First-principles data

compound & space group & theory & K_0 [GPa] \\
\hline
WO2Se & P4/mmm & PET-OMat-S (machine-learned potential) & 150 \\
GaMg6NZn2 & P4/mmm & PET-OMat-S (machine-learned potential) & 41 \\